Simulation summary

According to r²SCAN+DMFT at 600 K, paramagnetic, CrF4 (chromium tetrafluoride) (No. 15) has a largest DMFT instantaneous local moment m_inst along the spin quantisation axis of 2.21 μ_B and a maximum persistent local moment μ_loc (one Cartesian component, paramagnetic DMFT) of 1.97 μ_B.
At the r²SCAN level, Cs3OCl (No. 62) shows a ρ of 4.30 g/cm3, a ΔE vs. competing phases of -11 meV atom⁻¹ and a cohesive energy (E_coh) of 2.83 eV atom⁻¹.
According to r²SCAN, Sc3Te (scandium telluride) (No. 63) has a shear modulus of 41 GPa and a Young's modulus of elasticity of 102 GPa.
According to derived from the RPA on the spins' coupling (on r²SCAN+U's orbitals), Ba3CrO5 (barium chromium oxide) (No. 140) (remark: too small to rank the orders) has a RPA stabilization energy of the lowest antiferro- or ferrimagnetic order over FM of 1 meV per magnetic atom.